a collision-limit estimate on ωB97M-V//PBE0-D3(BJ) run on gas-phase reaction [Cd(NEtMe)2]2 → 2 Cd(NEtMe)2 (remark: not checked against measurements) finished: log10 of an upper bound on the high-pressure rate constant in s⁻¹ (200 °C) = 3.6, log10 of an upper bound on the high-pressure rate constant in s⁻¹ (300 °C) = 6.5, log10 of an upper bound on the high-pressure rate constant in s⁻¹ (400 °C) = 8.6
r2SCAN run on low-density amorphous InGaZnO₄ (4.75 g/cm³), Ga atom (bonded to 4 O; 3.92 Å from the defect) at an O vacancy holding one H (charge +1; as H on metal; the missing O was bonded to 1 In, 1 Ga and 1 Zn; nearest metals Zn at 1.8 Å, Ga at 2.2 Å, In at 2.2 Å, Ga at 3.2 Å and Zn at 3.7 Å) (remark: such values missed their lab check; a learned potential made the glass) finished: quadrupole coupling C_Q of ⁷¹Ga = 29.6 MHz, field-gradient asymmetry η = 0.43
G0W0 from r2SCAN + r2SCAN relaxation energies run on diamond (C), substitutional oxygen dopant (remark: a charge may not be stable; an unsure finite-size correction; the host's gap may be too narrow; not converged with the cell's size; not checked against measurements) finished: transition level above valence band (-1/-2) = 5.65 eV
HSE06 run on Si, complex formed by a substitutional zinc dopant and a substitutional antimony dopant, charge 0, spin 1/2, about Cs symmetry, nucleus: Si with 4 Si at 2.35 to 2.36 Å, 3.79 Å from the atom with the most spin, mean of 2 alike, the lower in isotropic coupling's size of 2 such (remark: probably depends on the cell's size; the isotropic part lacks core polarization) finished: isotropic ²⁹Si hyperfine coupling a = -4.88 MHz, axial ²⁹Si hyperfine coupling b (A∥ = a + 2b) = -2.44 MHz